DFT results

solution-phase exchange [NbOF(OH)₃(H₂O)]⁻ + HF ⇄ [NbOF₂(OH)₂(H₂O)]⁻ + H₂O (solvent: water) by ωB97M-V/SMD//B3LYP-D4 with no outer waters (remark: not checked against measurements, and ωB97M-V/SMD's mean absolute error on binding constants is 8.1 log units) -> decimal logarithm of the equilibrium constant K at 25 °C 10.1, ΔrG° at 25 °C -57.7 kJ/mol
amorphous InGaZnO4, In atom (neighbours O at 2.03, 2.13, 2.17 and 2.22 Å; H at 1.78 Å; nearest metal Zn at 3.02 Å; 1.78 Å from the defect) at an O vacancy holding two H (charge +2; as one H on metal and a hydroxyl; the missing O was bonded to 3 In; nearest metals In at 2.0 Å, In at 2.1 Å, In at 2.3 Å, Zn at 3.1 Å and In at 3.2 Å) by HSE06 ΔSCF on r2SCAN geometries (remark: not checked against measurements; a learned potential made the glass; without the cell's charged background, about 0.2 eV higher per unit of positive charge) -> ΔEB(In 3d) with respect to the pristine-film In average 0.00 eV
dried a-SiO₂ slab with a free OH coverage of 1.4 nm⁻² and strained Si exposed at the surface, C atom (bonded to H, O and C) of intact adsorbed butanal, at a coverage of 0.69/nm² by r2SCAN ΔSCF on r2SCAN+rVV10 geometries (remark: not checked against measurements; one small patch, and a learned potential made the glass; the surface is metastable, as it has a lower form; at best metastable, as a reacted form is lower; less sure, as electrons probably drifted into a level that the hole pulls down) -> core-level C 1s binding-energy shift (relative to C bonded to H, O and C in gaseous butanal) 0.84 eV, final-state (screening) part of the C 1s shift (relative to C bonded to H, O and C in gaseous butanal) -2.04 eV
Sc-doped antipolar orthorhombic Pbca Hf₀.₅Zr₀.₅O₂ with 6.25% Sc on the cation sites and 1.56% charge-compensating O vacancies on the O sites, in-plane lattice fixed to the polar phase's (001) plane at +3% biaxial strain, most stable orientation of this phase, one Hf₁₅Zr₁₅Sc₂O₆₃ special quasirandom structure by r2SCAN meta-GGA (remark: not checked against measurements) -> shortest lattice parameter of the pseudocubic cell 4.913 Å, intermediate pseudocubic lattice parameter 5.202 Å, long-axis lattice parameter of the pseudocubic cell 5.415 Å
gas-phase ion-pair formation e⁻ + BH2(NMe3) → BH2⁻ + NMe3⁺ + e⁻ by PBE0-D3(BJ)//ωB97X-D3(BJ) (remark: not checked against measurements; a ground state's spin is unsure) -> thermodynamic energy threshold E_thr at 0 K 8.90 eV
gas-phase reaction GeH2Br2 → GeH2Br + Br by r2SCAN-D4//PBE0-D3(BJ) -> enthalpy of bond dissociation at 298 K 329.1 kJ/mol
the gas-phase ion-pair formation e⁻ + WCp(CO)2(NO) → WCp(CO)(NO)⁻ + CO⁺ + e⁻ by r2SCAN-D4//ωB97X-D3(BJ) (remark: not checked against measurements) -> thermodynamic energy threshold E_thr at 0 K 15.12 eV
a 6-atom Ir cluster on Cu(111), lowest form found, unreacted with the surface by RPBE (remark: the same calculation in r2SCAN+rVV10 missed its lab check; a larger cell may hold a lower, longer shape) -> average adatom–adatom binding energy per atom of the cluster, isolated-adatom reference (positive = attractive) 1.55 eV, detachment energy of one atom to an isolated adatom 2.56 eV, formation energy per atom with respect to bulk metal 1.39 eV, per-atom atomisation energy of the adsorbed cluster into gas-phase atoms, leaving the clean slab 5.14 eV, splitting energy into 4-atom + 2-atom adsorbed clusters 2.79 eV, splitting energy into 3-atom + 3-atom adsorbed clusters 3.23 eV